First-principles data

Calculations on AlGa3In2P4Sb2 in Cm, no. 8 with GW (G0W0 from HSE06) yield a calculated bandgap energy of 0.8 eV.
With r²SCAN, we obtain for a (0001) film of MgFe6Ge4 (about 13 Å thick (on the ordered crystal's own axes), with Pb for the outermost Ge) a DOS within ~0.2 eV of EF of 0.469 states/eV per atom, a spin polarization P close to the Fermi level of 7.89 % and a highest spin moment of any atom of 2.606 μB.
With HSE, we obtain for Co2Rh(100) surface in P4/nmm, no. 129 (10.3 Å thick film) (remark: doubtful: it includes the strain energy of another functional's geometry) an E_surf of 2.1 J/m^2.
Calculations on Hf2Se3 in R-3 with r²SCAN yield a DOS within ~0.4 eV of EF of 0.387 states/eV per atom.
With r²SCAN, we obtain for Cl on the S site in Zr3S in Cmcm, no. 63 (on 1 of 6 sublattice sites) a unit-cell parameter a of 3.631 angstrom, a cell parameter along the b axis of 10.16 angstrom, a lattice parameter c of 8.515 angstrom, an average bond length at the dopant site (9 nearest neighbors) of 2.814 angstrom and a volume change per atom of 0.383 %.
Calculations on Ag4Au3 in C2/m, no. 12 with GGA-PBEsol yield a formation energy from the elements of 0.0 eV per atom.
Calculations on Sc2CS in P63/mmc, no. 194 with r²SCAN yield a calculated bandgap energy of 0.0 eV.
When CuInSe2 (phase not stated) is measured, the band gap is 1.01 eV (77 K, electroreflectance). With HSE06+D3(BJ), we obtain for copper indium selenide in C2, no. 5 a calculated bandgap energy of 0.9 eV.
With r²SCAN, we obtain for Sb on the Pt site in A15 PtV3 in Pm-3n, no. 223 (on 1 of 8 sublattice sites) a ΔE_sub of 1.0 eV.
Calculations on In3AuNi2Y3(10-10) surface in P-62m, no. 189 (19.5 Å thick film) with r²SCAN yield a mean nearest-neighbor separation of 2.794 angstrom, an extent of the slab's atomic coordinates along the surface normal of 18.14 angstrom and a shortest interatomic contact of 2.640 angstrom.
Calculations on As on the P site in CuAg2PSe4 in I-4, no. 82 (on 1 of 5 sublattice sites) with r2SCAN+SOC yield a ΔE_sub of 0.3 eV.
Calculations on PdPtTe2Se2 in Pc, no. 7 with GGA-PBEsol yield a Hill shear modulus of 27.45 GPa, a VRH-averaged elastic modulus E of 75.67 GPa, a Poisson's ratio νH in the Hill approximation of 0.378, a speed of sound (longitudinal, polycrystalline) of 3.902 km s⁻¹, a polycrystalline shear wave velocity of 1.727 km s⁻¹ and a Debye temperature (elastic) of 208.7 K.
Experimentally, Bi2Mg2Ba (Al2CaSi2 type, P-3m1) has a density of 5.95 g/cm³ (X-ray density). Calculations on Bi2Mg2Ba in Fmmm, no. 69 with HSE yield a unit-cell parameter a of 4.637 angstrom, a lattice parameter c of 15.04 angstrom, a density of 6.202 g cm⁻³, a mean nearest-neighbor separation of 3.125 angstrom and an avg. distance from Ba to its 8 NNs of 3.803 angstrom.
With SevenNet-0 (machine-learned potential), we obtain for Zn3NiZr4 in P4/mmm, no. 123 an elastic stiffness coefficient c44 of 31.29 GPa, a Poisson's ratio νH in the Hill approximation of 0.439, a speed of sound (longitudinal, polycrystalline) of 4.292 km s⁻¹, a polycrystalline shear wave velocity of 1.418 km s⁻¹ and a Debye temperature (elastic) of 183.1 K.
Calculations on the (010) surface of Bi3SbTe2 in C2/c (7.0 Å film) with r²SCAN yield a work function of 4.4 eV.
With GGA-PBEsol, we obtain for Sb on the Bi site in BiIn7Au4 in P-43m, no. 215 (on 1 of 4 sublattice sites) a ΔE_sub of -0.1 eV.
With r²SCAN, we obtain for CeCs2I3Br3 in P1, no. 1 an energy relative to the composition-weighted average of Cs2CeBr6 and Cs2CeI6 in their P-3m1 forms of 5.716 meV atom⁻¹.
Calculations on a neutral vacant Mg site (site 1 of 3) in Zn4Mg3S7 in Cm, no. 8 (supercell size: 42 atoms) with GGA-PBEsol (remark: doubtful: the moment doesn't fit the electron count, so bands are partly filled on this k-mesh) yield a M_tot per cell of 1.243 μB and a highest spin moment of any atom of 0.175 μB.
With r²SCAN, we obtain for neutral antisite As on the P sublattice (site 3 of 4) in Ga5InP4As2 in Cm, no. 8 (36 atoms per supercell, pure elements as reference) a formation energy of 0.1 eV.
Calculations on In substituting for Sn in stannite Cu2HgSnSe4 in I-42m (1 in 5) with r²SCAN yield a ΔE_sub of -0.5 eV.
Calculations on TiTaNb in I4mm with GGA-PBEsol yield a formation energy from the elements of 0.1 eV per atom.
Calculations on Nb on the Ti site in WTi2 in P-3m1, no. 164 (on 1 of 36 sublattice sites) with r²SCAN yield a DOS within ~0.4 eV of EF of 1.305 states/eV per atom.
With HSE, we obtain for La on the Sc site in Ga3Ir2Sc3 in P31m, no. 157 (on 1 of 9 sublattice sites) a ΔE_sub of 0.2 eV.
Calculations on Zn2Y2Ca(101) surface in P4/mbm, no. 127 (11.8 Å thick film) with r²SCAN yield a work function of 3.0 eV.